Computed values

HISS run on Hf₃Al₂ in P4₂/mnm, (100) slab, 11.2-Å-thick slab (remark: doubtful: it includes the strain energy of another functional's geometry) finished: surface energy σ = 2.22 J/m^2
EAM (force field) run on Co₃Ni₈ in C2/m, (100) slab, 3.8-Å-thick slab finished: surface energy σ = 2.85 J/m^2
DFT (PBEsol) run on Ca₃Ni₂Ga₄ in C2/m, (010) slab, 8.6-Å-thick slab finished: surface energy σ = 1.07 J/m^2
HSE06 hybrid DFT run on TiIn2 in Cmmm, (010) surface, 13.1 Å film (remark: doubtful: it includes the strain energy of another functional's geometry) finished: surface energy σ = 1.05 J/m^2
SevenNet-l3i5 (machine-learned potential) run on SrZnAsF in P4/nmm, (100) slab, 4.1-Å-thick slab finished: surface energy σ = 0.49 J/m^2
r2SCAN meta-GGA run on Li₂NiIn in F4̄3m, (110) slab, 10.8-Å-thick slab finished: surface energy σ = 0.95 J/m^2
HSE06 hybrid DFT run on CaIr2In7 in I4/mmm, (100) surface, 4.6 Å film (remark: doubtful: it includes the strain energy of another functional's geometry) finished: surface energy σ = 0.86 J/m^2
DFT-LDA run on ordered CdS₀.₄Se₀.₆ in I4̄m2, (100) slab, 8.5-Å-thick slab (remark: doubtful: it includes the strain energy of another functional's geometry) finished: surface energy σ = 0.44 J/m^2
PET-OMat-S (machine-learned potential) run on niobium metal in Cccm, (001) slab, 4.8-Å-thick slab finished: surface energy σ = 2.01 J/m^2 [experimental value: Nb (Im-3m): mean surface energy = 2.1 J/m² (high temperature, near melting point)]
DFT (PBEsol) run on Zr2MoB6 in P6/mmm, (10-10) surface, 18.6 Å film finished: surface energy σ = 2.86 J/m^2
DFT-LDA run on BNbO4 in F-43m, (110) surface, 8.1 Å film (remark: doubtful: it includes the strain energy of another functional's geometry) finished: surface energy σ = 2.33 J/m^2
r2SCAN meta-GGA run on RhPdO₂ delafossite, (101̄0) slab, 3.5-Å-thick slab finished: surface energy σ = 1.47 J/m^2
r²SCAN+D3(BJ)-ATM+SOC run on Rb₅H₃Cl₂ in C2/m, (100) slab, 12.5-Å-thick slab (remark: doubtful: it includes the strain energy of another functional's geometry) finished: surface energy σ = 0.34 J/m^2
r²SCAN+SOC run on KSnH in P2₁/m, (010) slab, 11.4-Å-thick slab (remark: doubtful: it includes the strain energy of another functional's geometry) finished: surface energy σ = 0.44 J/m^2
SCAN+rVV10 run on Hf₂CuGe in P2₁/m, (010) slab, 7.5-Å-thick slab (remark: doubtful: it includes the strain energy of another functional's geometry) finished: surface energy σ = 2.28 J/m^2
r²SCAN+SOC run on WP2 in Cmc21, (100) surface, 4.7 Å film (remark: doubtful: it includes the strain energy of another functional's geometry) finished: surface energy σ = 2.48 J/m^2